DFT results

At the PBE level, BC2Li2 in I4/mmm, tetragonal shows a volume of 9.9 Å³ per atom.
According to TPSS, ordered SnSe0.5Te0.5 in Amm2, orthorhombic (+3% biaxial strain in the (001) plane, other dimensions held) has a calculated band gap of 0.50 eV.